Mo(N(CH<sub>3</sub>)<sub>2</sub>)4(ads) → Mo(CH<sub>3</sub>NCH<sub>2</sub>)(N(CH<sub>3</sub>)<sub>2</sub>)3(ads) + H(ads) on the Mo(321) surface precovered with 6.6 CO per nm², 1.67 nm² cell by harmonic transition-state theory on rev-vdW-DF2 (remark: this method missed its lab check on clean surfaces' barriers; the layer rearranges into a higher form than its reference, and a lower one may exist; may be too fast, as any rise to the separated fragments isn't counted) => log10 of the forward rate constant in s⁻¹ at 200 °C 9.0, log10 of the forward rate constant in s⁻¹ at 300 °C 9.7, log10 of the forward rate constant in s⁻¹ at 400 °C 10.2